DFT results

Q: What does DFT-r2SCAN give for YAB (Al₃B₄O₁₂Y) in R32?
A: The square root of the per-axis mean-square displacement (MSD) of Y at 298 K is 0.072 angstrom, the square root of the per-axis mean-square displacement (MSD) of Al at 298 K is 0.059 angstrom, the square root of the per-axis mean-square displacement (MSD) of B at 298 K is 0.063 angstrom and the square root of the per-axis mean-square displacement (MSD) of O at 298 K is 0.072 angstrom.

Task: estimate the r2SCAN+U result for F₆HfNi in R3̄.
Answer: square root of the per-axis mean-square displacement (MSD) of Ni at 298 K 0.083 angstrom, square root of the per-axis mean-square displacement (MSD) of Hf at 298 K 0.080 angstrom and square root of the per-axis mean-square displacement (MSD) of F at 298 K 0.122 angstrom

Q: What does DFT-r2SCAN give for LaPtGa in Pnma?
A: The square root of the per-axis mean-square displacement (MSD) of La at 298 K is 0.097 angstrom, the square root of the per-axis mean-square displacement (MSD) of Pt at 298 K is 0.097 angstrom and the square root of the per-axis mean-square displacement (MSD) of Ga at 298 K is 0.100 angstrom.

Task: estimate the DFT-r2SCAN result for Al2S3 in Cc.
Answer: square root of the per-axis mean-square displacement (MSD) of Al at 298 K 0.099 angstrom and square root of the per-axis mean-square displacement (MSD) of S at 298 K 0.104 angstrom

Task: estimate the DFT-r2SCAN result for La₃O₂₄Y₁₃ in C2.
Answer: square root of the per-axis mean-square displacement (MSD) of La at 298 K 0.066 angstrom, square root of the per-axis mean-square displacement (MSD) of Y at 298 K 0.065 angstrom and square root of the per-axis mean-square displacement (MSD) of O at 298 K 0.078 angstrom

Q: What does r2SCAN+rVV10 give for MgSe₂Zn in I4̄2d?
A: The square root of the per-axis mean-square displacement (MSD) of Mg at 298 K is 0.119 angstrom, the square root of the per-axis mean-square displacement (MSD) of Zn at 298 K is 0.118 angstrom and the square root of the per-axis mean-square displacement (MSD) of Se at 298 K is 0.106 angstrom.

Task: estimate the DFT-r2SCAN result for L12 Mn3Ge in Pm-3m.
Answer: square root of the per-axis mean-square displacement (MSD) of Mn at 298 K 0.077 angstrom and square root of the per-axis mean-square displacement (MSD) of Ge at 298 K 0.075 angstrom

Q: What does DFT-r2SCAN give for Y2ZnO4 in C2/m?
A: The square root of the per-axis mean-square displacement (MSD) of Y at 298 K is 0.067 angstrom, the square root of the per-axis mean-square displacement (MSD) of Zn at 298 K is 0.115 angstrom and the square root of the per-axis mean-square displacement (MSD) of O at 298 K is 0.080 angstrom.

Q: What does r2SCAN+U give for orthorhombic AlFeO₃?
A: The square root of the per-axis mean-square displacement (MSD) of Fe at 298 K is 0.064 angstrom, the square root of the per-axis mean-square displacement (MSD) of Al at 298 K is 0.061 angstrom and the square root of the per-axis mean-square displacement (MSD) of O at 298 K is 0.069 angstrom.

Q: What does DFT-r2SCAN give for AgOPTh in P4/nmm?
A: The square root of the per-axis mean-square displacement (MSD) of Th at 298 K is 0.068 angstrom, the square root of the per-axis mean-square displacement (MSD) of Ag at 298 K is 0.104 angstrom, the square root of the per-axis mean-square displacement (MSD) of P at 298 K is 0.079 angstrom and the square root of the per-axis mean-square displacement (MSD) of O at 298 K is 0.078 angstrom.

Task: estimate the DFT-r2SCAN result for Ba₂C₂F₃GdO₆ in Pbcn.
Answer: square root of the per-axis mean-square displacement (MSD) of Ba at 298 K 0.090 angstrom, square root of the per-axis mean-square displacement (MSD) of Gd at 298 K 0.080 angstrom, square root of the per-axis mean-square displacement (MSD) of C at 298 K 0.089 angstrom, square root of the per-axis mean-square displacement (MSD) of O at 298 K 0.110 angstrom and square root of the per-axis mean-square displacement (MSD) of F at 298 K 0.111 angstrom

Q: What does r2SCAN+rVV10 give for BaMgSb₂Sn in Cmc2₁?
A: The square root of the per-axis mean-square displacement (MSD) of Ba at 298 K is 0.122 angstrom, the square root of the per-axis mean-square displacement (MSD) of Mg at 298 K is 0.123 angstrom, the square root of the per-axis mean-square displacement (MSD) of Sn at 298 K is 0.122 angstrom and the square root of the per-axis mean-square displacement (MSD) of Sb at 298 K is 0.115 angstrom.

Task: estimate the r2SCAN+rVV10 result for H₄NaO₈PS in P2₁.
Answer: square root of the per-axis mean-square displacement (MSD) of Na at 298 K 0.148 angstrom, square root of the per-axis mean-square displacement (MSD) of H at 298 K 0.179 angstrom, square root of the per-axis mean-square displacement (MSD) of P at 298 K 0.117 angstrom, square root of the per-axis mean-square displacement (MSD) of S at 298 K 0.113 angstrom and square root of the per-axis mean-square displacement (MSD) of O at 298 K 0.147 angstrom

Task: estimate the r2SCAN+U result for FeMg₃₀NiO₃₂ in P4/mmm.
Answer: square root of the per-axis mean-square displacement (MSD) of Mg at 298 K 0.063 angstrom, square root of the per-axis mean-square displacement (MSD) of Ni at 298 K 0.058 angstrom, square root of the per-axis mean-square displacement (MSD) of Fe at 298 K 0.060 angstrom and square root of the per-axis mean-square displacement (MSD) of O at 298 K 0.063 angstrom

Task: estimate the DFT-r2SCAN result for Ni₂P₄Zr₉ in P4/mbm.
Answer: square root of the per-axis mean-square displacement (MSD) of Zr at 298 K 0.067 angstrom, square root of the per-axis mean-square displacement (MSD) of Ni at 298 K 0.078 angstrom and square root of the per-axis mean-square displacement (MSD) of P at 298 K 0.067 angstrom

Q: What does r2SCAN+rVV10 give for wurtzite AlSb?
A: The square root of the per-axis mean-square displacement (MSD) of Al at 298 K is 0.105 angstrom and the square root of the per-axis mean-square displacement (MSD) of Sb at 298 K is 0.098 angstrom.